Computed values

- Al2SiTe [No. 122]: HSE06+D3 average volume per atom 25 Å³ per atom
- In3GaO6 [Ia-3], no spin: r2SCAN average volume per atom 12 Å³ per atom